Simulation summary

| Formula | Space group | System | Theory | Remark | Result |
|---|---|---|---|---|---|
| SrCd$_5$Bi$_4$ | P$\bar{3}$m1 | +1% uniaxial strain along [11-20] | SevenNet-0 (machine-learned potential) | doubtful: the cells may differ in a second way, such as a distortion that only some of them made, so their differences needn't come from the stated change | total energy per atom referenced to zero strain -0.385 meV/atom; uniaxial stress (+ tensile, − compressive) 0.121 GPa |
| V$_3$Co$_7$ | C2/m | +1% biaxial strain in the (100) plane | PBEsol | - | N(E) within ~0.2 eV of E$_F$ 0.986 states/eV per atom; total energy per atom referenced to zero strain 3.216 meV/atom; direction-averaged in-plane stress σ$_{ip}$ (positive for tension) 4.801 GPa |
| C$_{10}$H$_2$CuF$_{12}$O$_4$ | P$\bar{1}$ | at 1 GPa | LDA | - | calculated band gap 0.74 eV |
| Zr$_6$GeSb$_2$ | P$\bar{6}$2m | P-62m order with 42% unlike pairs | AM05 | - | N(E) within ~0.4 eV of E$_F$ 0.630 states/eV per atom |
| C$_6$H$_{18}$BGaO | P2$_1$/c | at 1 GPa | rVV10 | - | harmonic average of the effective mass of holes over crystal directions 3.677 m₀ |
| CaVMnP2 | I-4m2 | - | PBEsol | - | N(E) within ~0.2 eV of E$_F$ 0.680 states/eV per atom; max. atomic spin moment m$_s$ 2.047 Bohr magnetons; magneto-crystalline anisotropy energy per atom (positive values indicate an easy axis) 0.049 meV/atom; magnetocrystalline anisotropy constant K (K > 0 for an easy axis) 0.505 MJ/m³; orbital contribution to the magnetic moment of the most magnetic element 0.023 Bohr magnetons |
| Pt$_2$Al$_3$ | P$\bar{3}$m1 | +2.4% uniaxial strain along [0001], other dimensions held | r2SCAN | - | lowest zone-center optical phonon frequency (negative if imaginary) 106.3 cm⁻¹ |
| AgCuCoSn | Pmmm | - | PET-OMAD-S (machine-learned potential) | - | lowest zone-center optical phonon frequency (negative if imaginary) 86.56 cm⁻¹ |
| Fe$_6$CN$_2$ | P$\bar{3}$1m | at 5 GPa | PBEsol | - | relative volume variation -1.875 % |
| Hf$_3$Ni$_4$ | I4/mmm | on the lattice of Ti3Ni4 | HSE06 | - | calculated band gap 0.00 eV |
| Ta$_2$W$_3$Ru$_4$ | P$\bar{3}$m1 | - | BEEF-vdW | - | cell volume per atom 15.9 A^3/atom |
| TiCoSi | Pnma | +1% uniaxial strain along [100] | r2SCAN | - | maximum first-shell bond length around titanium 3.218 Å; avg. transverse strain ε$_T$ -0.250 % |
| CrTe2 | C2/m | spins parallel | mBEEF | - | N(E) within ~0.4 eV of E$_F$ 0.474 states/eV per atom; near-E$_F$ spin polarization 28.96 %; max. atomic spin moment m$_s$ 3.131 Bohr magnetons |
| NiNb$_2$S$_4$Se$_2$ | C2/m | +2.4% shear strain between [001] and [010] | LDA | - | calculated band gap 0.00 eV |
| ZrMn$_6$GaPb$_5$ | P$\bar{6}$m2 | - | r2SCAN | not the ground state | N(E) within ~0.4 eV of E$_F$ 0.591 states/eV per atom; near-E$_F$ spin polarization -22.71 %; Hill shear modulus 35.76 GPa; Hill-averaged Young's modulus 89.29 GPa; stiffness matrix element C11 112.3 GPa; stiffness matrix element C12 34.58 GPa |
| P$_4$Te$_3$ | R$\bar{3}$m | - | r²SCAN+D4 | doubtful: it includes the strain energy of another functional's geometry | ΔE$_f$ 0.25 eV atom⁻¹ |
| Ba2AlNbO6 | Fm-3m | +1% biaxial strain in the (111) plane | mBEEF | doubtful: the result may have an error that comes from the set-up or the analysis | electron effective mass m* 1.17 m₀ |
| InGa$_3$AsSb$_3$ | Amm2 | - | LDA | - | ΔE$_f$ -0.15 eV atom⁻¹ |
| Ga4NAs3 | Pmm2 | - | HSE06 | - | calculated band gap 0.00 eV |
| Rh10SnGe5 | Pm | +1.5% biaxial strain in the (001) plane | r2SCAN | - | N(E) within ~0.4 eV of E$_F$ 0.524 states/eV per atom; total energy per atom referenced to zero strain 4.937 meV/atom; direction-averaged in-plane stress σ$_{ip}$ (positive for tension) 3.555 GPa |
| MgCd$_4$Zn$_3$S$_8$ | P3m1 | - | MS-B86bl | doubtful: it includes the strain energy of another functional's geometry | ΔE$_f$ -0.70 eV atom⁻¹ |
| YPd6Sb | P4/mmm | +2.4% uniaxial strain along [001] | optB88-vdW | - | calculated band gap 0.00 eV |
| C$_2$N$_4$O$_4$Te$_3$ | C2/c | - | HSE06+D3 | - | shortest center-to-vertex distance in the C coordination polyhedron 1.372 Å; maximum first-shell bond length around carbon 1.443 Å |
| Fe4Ir | I4/m | -1.2% biaxial strain in the (100) plane | r2SCAN | - | net magnetic moment μ 2.32 Bohr magnetons per atom |
| Mg$_2$AgAlTe$_4$ | I$\bar{4}$2m | - | DD-r²SCANH | - | calculated band gap 3.03 eV |
| Cd$_2$InSbO$_6$ | R3 | +0.75% uniaxial strain along [0001] | HSE06 | - | avg. transverse strain ε$_T$ -0.182 % |
| BaB2O4 | R3c | +2% uniaxial strain along [0001] | r2SCAN | - | avg. transverse strain ε$_T$ -0.268 % |
| indium tantalate (InTaO$_4$) | Cmcm | -2.4% biaxial strain in the (001) plane | HSE06 | - | unit-cell edge length a 5.843 Å; cell length b 8.718 Å; c-axis lattice parameter 6.845 Å; volumetric mass density 6.854 g cm⁻³; average nearest-neighbor distance 1.876 Å; shortest center-to-vertex distance in the Ta coordination polyhedron 1.805 Å |
| Cs$_2$SnIClBr$_2$ | Pm | - | r2SCAN | - | ΔE$_f$ -1.51 eV atom⁻¹ |
| TiMo$_4$In | F$\bar{4}$3m | - | PBEsol | - | lowest zone-center optical phonon frequency (negative if imaginary) 131.0 cm⁻¹ |
| Zr5PtFe4 | P4/mmm | spins ferromagnetic | rMS-RPBEl | - | N(E) within ~0.4 eV of E$_F$ 0.666 states/eV per atom; near-E$_F$ spin polarization 22.40 %; max. atomic spin moment m$_s$ 1.323 Bohr magnetons |
| RuPtP | F$\bar{4}$3m | +1% biaxial strain in the (110) plane | LAK | - | N(E) within ~0.2 eV of E$_F$ 0.326 states/eV per atom; ⟨v$_F$⟩ 8.930 10⁵ m/s |